optB86b-vdW predicts that an antiparallel bilayer of InSe in AbbA AccA stacking (registry given bottom first, anions in caps) (remark: not checked against measurements; sensitive to the choice of valence shells) has an energy relative to AbbA BaaB stacking of 87.58 meV per unit cell and a vdW gap d_vdW (atomic plane to atomic plane) of 3.761 Å.

rev-vdW-DF2 predicts that an antiparallel bilayer of GaS midway between AbbA BaaB and AbbA CbbC stacking (registry given bottom first, anions in caps) (remark: not checked against measurements; sensitive to the choice of valence shells) has an energy relative to AbbA BaaB stacking of 12.59 meV per unit cell and a vdW gap d_vdW (atomic plane to atomic plane) of 3.238 Å.

r2SCAN+rVV10 gives a bilayer of GaSe-type In2SSe (Se-In-In-S from the bottom) on InSe with its upper layer shifted 1/6 of the cell's long diagonal from AbbA AccA stacking (sites lettered from the bottom, anions in capitals, strained to a common lattice, AbbA BaaB is at 1/3) (remark: not checked against measurements) an energy relative to AbbA BaaB stacking of 51.15 meV per unit cell, a vdW gap d_vdW (atomic plane to atomic plane) of 3.557 Å and a potential step (top vacuum minus bottom vacuum) of -175.1 mV.

r2SCAN+rVV10 predicts that an antiparallel bilayer of GaSe with its upper layer shifted 1/6 of the cell's long diagonal from AbbA AccA stacking (sites lettered from the bottom, anions in capitals, AbbA BaaB is at 1/3) (remark: not checked against measurements) has an energy relative to AbbA BaaB stacking of 41.34 meV per unit cell and a vdW gap d_vdW (atomic plane to atomic plane) of 3.678 Å.

HSE06-D3(BJ) on r2SCAN+rVV10 geometries gives an antiparallel bilayer of GaSe-type AlTe on InSe midway between AbbA BaaB and AbbA CbbC stacking (registry given bottom first, anions in caps, strained to a shared lattice constant a) (remark: not checked against measurements; sensitive to the layer spacing, which this method didn't relax) an energy relative to AbbA BaaB stacking of 23.08 meV per unit cell.